AM05 predicts that the Y3Ge2(101) surface (No. 127) (d_slab = 3.7 Å) has a DOS near E_F (about ±0.2 eV) of 1.284 states/eV per atom. r2SCAN+SOC predicts that Rh2YB2C (No. 139) has a DOS near E_F (about ±0.2 eV) of 0.321 states/eV per atom. SOGGA predicts that the NiTaHfSi2(010) surface (No. 12) (d_slab = 5.7 Å) has a DOS near E_F (about ±0.2 eV) of 0.834 states/eV per atom. HSE12 gives the (10-10) surface of LuIrSn (P-62m) (12.9 Å film) (remark: doubtful) a DOS near E_F (about ±0.2 eV) of 0.436 states/eV per atom. r²SCAN predicts that InPt4Sc3 (No. 166) has a DOS near E_F (about ±0.2 eV) of 0.463 states/eV per atom. GGA-PBEsol gives the Pd2Co3Fe(10-10) surface (No. 164) (d_slab = 4.5 Å) a DOS near E_F (about ±0.2 eV) of 1.093 states/eV per atom, a spin polarization near E_F of -67.98 % and a largest local magnetic moment (spin contribution) of 2.750 μ_B. HSEsol predicts that the Sn2Ag8Mg(110) surface (No. 12) (d_slab = 7.9 Å) has a DOS near E_F (about ±0.2 eV) of 0.352 states/eV per atom. HSE gives the Sc4AsSe4(110) surface (No. 87) (d_slab = 18.0 Å) a DOS near E_F (about ±0.2 eV) of 0.273 states/eV per atom. r2SCAN+rVV10 predicts that the PdPtMgGe(110) surface (No. 216) (d_slab = 8.8 Å) has a DOS near E_F (about ±0.2 eV) of 0.422 states/eV per atom. GGA-PBEsol gives a (010) film of WPt3Ni (about 14 Å thick (on the ordered crystal's own axes)) a DOS near E_F (about ±0.2 eV) of 0.901 states/eV per atom. SOGGA predicts that the (10-11) surface of La4Ga2Al (R-3m) (13.3 Å film) has a DOS near E_F (about ±0.2 eV) of 0.897 states/eV per atom. LDA gives the AlCo3Zr2(10-10) surface (No. 194) (d_slab = 13.1 Å) a DOS near E_F (about ±0.2 eV) of 0.982 states/eV per atom.